Simulation summary

| Crystal | Symmetry | Method | Result |
|---|---|---|---|
| KFe(SeO3)2 | P-3m1 | r2SCAN+U | volume 18.0 Å³ per atom |
| MgTiWO6 | R3 | r2SCAN, for one domain at 0 K | size of the longitudinal piezoelectric coefficient d along c 9.4 pC/N |